DFT results

r2SCAN run on hexagonal Al3Sc2Ti (P63/mmc) finished: energy of formation = -0.4 eV per atom
r2SCAN run on orthorhombic CuHfKS2Se (Cmcm) finished: energy of formation = -1.4 eV per atom
r2SCAN run on tetragonal AuCu4Pt3 (I4/mmm) finished: energy of formation = -0.1 eV per atom
r2SCAN+U run on monoclinic Cs2F6LiTi (C2/m) finished: energy of formation = -3.4 eV per atom